{"formula": "Rb2CuInI6", "sg": "R3", "xc": "r2SCAN+rVV10", "total magnetic moment per atom [μB per atom]": 0.00}